According to r²SCAN+U, Ba₃Ni₂O₁₂P₂ (C2/m, No. 12) has an energy of formation of -2.43 eV per atom.
At the GGA-PBE level, Mo5B2P (I4/mcm) shows an energy of formation of -0.43 eV per atom.
At the GGA-PBE level, Sc3Ni3AsP2 (P-62m) shows an energy of formation of -1.12 eV per atom.
At the r²SCAN level, FeMnSm₂O₆ (P2₁/c, No. 14) shows an energy of formation of -2.88 eV per atom.
At the r²SCAN level, cuprous hexafluoroantimonate (CuSbF₆) (R-3, No. 148) shows an energy of formation of -2.18 eV per atom.
At the r²SCAN level, Mn₂Sr₅Na₄Te₉ (I4/mmm, No. 139) shows an energy of formation of -1.47 eV per atom.
According to optB86b-vdW, PtCs₂Te₃ (C2/m, No. 12) has an energy of formation of -0.62 eV per atom.
According to GGA-PBE, Be₂NiCo (P4/mmm, No. 123) has an energy of formation of -0.41 eV per atom.
At the r²SCAN level, iron monoaluminide (FeAl) (P6/mmm, No. 191) shows an energy of formation of -0.13 eV per atom. When FeAl (B2, Pm-3m) is measured, the formation enthalpy is -50 kJ/mol, or -0.26 eV/atom.
At the r²SCAN level, CuHfNS (R-3m) shows an energy of formation of -1.27 eV per atom.
At the r²SCAN level, TlYCa (P6₃/mmc, No. 194) shows an energy of formation of -0.39 eV per atom.
At the r²SCAN level, Rh₅Co₂Nb (P4/mmm, No. 123) shows an energy of formation of -0.26 eV per atom.
At the r²SCAN level, GaPtMn₆ (P4/mmm, No. 123) shows an energy of formation of -0.27 eV per atom.
At the HSE level, W₂Tl₂NaCsO₈ (P-3m1, No. 164) shows an energy of formation of -1.90 eV per atom.
At the r²SCAN level, ordered In₀.₅Al₀.₅F₃ (R-3, No. 148) shows an energy of formation of -3.34 eV per atom.
According to GGA-PBE, LaFe2P2 (I4/mmm) has an energy of formation of -1.00 eV per atom.